First-principles data

Formula  Space group  Theory  Average distance from Ag to its 4 nearest neighbors [angstrom]
NaAgGa2Br8  Amm2  PBE+D3(BJ)  2.781